DFT results

According to DFT-HSE06, Si$_{4}$CN$_{3}$ in Cmmm, no. 65 has a theoretical band gap of 0.00 eV. According to DFT-HSE06, Be$_{2}$HgSSe$_{2}$ in Cmc2$_{1}$, no. 36 has a theoretical band gap of 2.88 eV.